Ta2N (P-31m) was studied in HSE06 hybrid DFT, where its lowest optical phonon frequency at Γ (imaginary shown as negative) equals 108.7 cm-1.
Ta2SiGe3 (P3m1) was studied in PET-MAD-S 1.6 (machine-learned potential) (remark: doubtful: it relaxed to a cell whose proportions differ from the given one's by over 8%), where its lowest optical phonon frequency at Γ (imaginary shown as negative) equals -51.96 cm-1.
ordered Ga0.5Al0.5N (R3m, rhombohedral) was studied in r2SCAN meta-GGA, where its lowest optical phonon frequency at Γ (imaginary shown as negative) equals 117.8 cm-1.
Within HSE06 hybrid DFT, WAlB4 (P6/mmm, hexagonal) is found to have a lowest optical phonon frequency at Γ (imaginary shown as negative) of 115.3 cm-1.
Within PET-OMAD-S (machine-learned potential), ordered Sn0.875Ge0.125 (I-42m, tetragonal) is found to have a lowest optical phonon frequency at Γ (imaginary shown as negative) of 22.27 cm-1.
AuSnSb (F-43m, cubic) was studied in DFT-LDA, where its lowest optical phonon frequency at Γ (imaginary shown as negative) equals 96.04 cm-1.
Mg2Cd5STe6 (R3m, rhombohedral) ((0001)-plane biaxial strain: +2.4%, cell clamped out of plane) was studied in r2SCAN meta-GGA, where its lowest optical phonon frequency at Γ (imaginary shown as negative) equals 18.15 cm-1.
ordered GaAs0.25P0.25Sb0.5 (I-4, tetragonal) (+1% [100] uniaxial strain) was studied in GGA-PBEsol, where its lowest optical phonon frequency at Γ (imaginary shown as negative) equals 63.30 cm-1.